Ti5VZn2 (I4/mmm) was studied in r2SCAN meta-GGA, where its interband ε2 (0.5 eV) equals 60, its interband ε2 (0.75 eV) equals 42, its interband ε2 (1 eV) equals 33, its interband ε2 (1.25 eV) equals 26, its interband ε2 (1.5 eV) equals 21 and its interband ε2 (2 eV) equals 20. Y3In5 (Cmmm) was studied in r2SCAN meta-GGA, where its interband ε2 (3 eV) equals 15 and its interband ε2 (5 eV) equals 6.9. CaNiAl (Pnma) was studied in r2SCAN meta-GGA, where its interband ε2 (3 eV) equals 8.1 and its interband ε2 (5 eV) equals 3.4. PrCu2In (Fm-3m) was studied in r2SCAN meta-GGA, where its interband ε2 (0.5 eV) equals 36, its interband ε2 (0.75 eV) equals 33, its interband ε2 (1 eV) equals 24, its interband ε2 (1.25 eV) equals 20, its interband ε2 (1.5 eV) equals 17 and its interband ε2 (2 eV) equals 22. La4Y3ScTe8 (R-3m) was studied in r2SCAN+rVV10, where its interband ε2 (0.5 eV) equals 13, its interband ε2 (0.75 eV) equals 4.3, its interband ε2 (1 eV) equals 3.1, its interband ε2 (1.25 eV) equals 2.8, its interband ε2 (1.5 eV) equals 2.9 and its interband ε2 (2 eV) equals 3.2. Within r2SCAN meta-GGA, Pt2AlSi (P21/m) is found to have an interband ε2 (3 eV) of 9.7 and an interband ε2 (5 eV) of 8.5. Within r2SCAN meta-GGA, ScNi2Si2 (P4/nmm) is found to have an interband ε2 (0.5 eV) of 36, an interband ε2 (0.75 eV) of 29, an interband ε2 (1 eV) of 26, an interband ε2 (1.25 eV) of 20, an interband ε2 (1.5 eV) of 13 and an interband ε2 (2 eV) of 13. V3Mn2Al (P4mm) was studied in r2SCAN meta-GGA, where its interband ε2 (3 eV) equals 24 and its interband ε2 (5 eV) equals 9.2. Within r2SCAN meta-GGA, MgPt6Al8 (R-3) is found to have an interband ε2 (3 eV) of 12 and an interband ε2 (5 eV) of 6.7. UAu2Sn (I4/mmm) was studied in r2SCAN meta-GGA, where its interband ε2 (3 eV) equals 11 and its interband ε2 (5 eV) equals 7.1. Mg5HfPd6 (Immm) was studied in r2SCAN meta-GGA, where its interband ε2 (3 eV) equals 8.1 and its interband ε2 (5 eV) equals 4.9. Pd4AuBi (C2/m) was studied in r2SCAN meta-GGA, where its interband ε2 (3 eV) equals 12 and its interband ε2 (5 eV) equals 6.8. Y2PtZn3 (Pmm2) was studied in r2SCAN meta-GGA, where its interband ε2 (0.5 eV) equals 109, its interband ε2 (0.75 eV) equals 69, its interband ε2 (1 eV) equals 40, its interband ε2 (1.25 eV) equals 26, its interband ε2 (1.5 eV) equals 19 and its interband ε2 (2 eV) equals 13. MgHf3Zr2N6 (C2/m) was studied in r2SCAN meta-GGA, where its interband ε2 (0.5 eV) equals 52, its interband ε2 (0.75 eV) equals 34, its interband ε2 (1 eV) equals 38, its interband ε2 (1.25 eV) equals 33, its interband ε2 (1.5 eV) equals 17 and its interband ε2 (2 eV) equals 6.0. Within r2SCAN meta-GGA, Mg2In (Pmmn) is found to have an interband ε2 (3 eV) of 7.5 and an interband ε2 (5 eV) of 1.2. TiRuPtCu (Pmmm) was studied in r2SCAN meta-GGA, where its interband ε2 (0.5 eV) equals 42, its interband ε2 (0.75 eV) equals 31, its interband ε2 (1 eV) equals 32, its interband ε2 (1.25 eV) equals 33, its interband ε2 (1.5 eV) equals 37 and its interband ε2 (2 eV) equals 46.